[PBEsol] InS, sheet, +1.5% uniaxial strain in its plane, at right angles to a shortest lattice vector: EA = 4.82 eV
[rev-vdW-DF2] GaAlBN₃ (Cmcm, orthorhombic): electron effective mass m* = 0.38 m0
[HSE06@PBE] SrNbAsO₆ (P312, trigonal): calculated band gap = 4.07 eV
[rSCAN] ordered NiSe₀.₅Te₀.₅, 2D sheet, uniaxial strain of +1.2% parallel to the shortest primitive vector (remark: doubtful): vacuum work function = 5.08 eV